Compound	Symmetry	Method	Calculated electronic band gap [eV]
tetranickel nitride	Pm-3m, cubic	SCAN	0.00